First-principles data

Within r2SCAN meta-GGA, an O atom (bonded to 2 In and 2 Zn; 3.19 Å from the defect) at an O vacancy (charge +2; the missing O was bonded to 2 Ga and 1 Zn; nearest metals Ga at 2.3 Å, Zn at 2.6 Å, Ga at 3.0 Å, Ga at 3.4 Å and Zn at 3.4 Å) in a-InGaZnO4 (remark: such values missed their lab check; a learned potential made the glass) is found to have a nuclear quadrupole coupling constant C_Q of ¹⁷O of 1.95 MHz and an electric field gradient asymmetry parameter of 0.76.
Within HSE06 on r2SCAN geometries, an O atom (bonded to 1 In and 2 Ga at 1.85 to 2.19 Å) in amorphous In-Ga-Zn oxide (In:Ga:Zn = 1:2:1) (defect-free, quenched sample 3) (remark: such values missed their lab check; a learned potential made the glass) is found to have a nuclear quadrupole coupling constant C_Q of ¹⁷O of -4.88 MHz.